Simulation summary

1T-VTe2 (space group P-3m1), -0.5% uniaxial strain along [0001] | rev-vdW-DF2+SOC | magnetic moment per atom 0.26 Bohr magnetons per atom
Co4Au (space group I4/m), non-spin-polarized | PBEsol | DOS within ~0.4 eV of E_F 2.360 states/eV per atom | energy difference ΔE relative to the calculation started from ferromagnetic (FM) order 244.4 meV per Co atom
Mg6OsS6O2 (space group I4/mmm) | HSE06 (remark: doubtful: differences from other cells or methods may come from unequal k-meshes, smearings or other settings) | highest spin moment of any atom 1.167 Bohr magnetons
V4SeTe7 (space group P3m1) | vdW-DF2 | calculated band gap 0.00 eV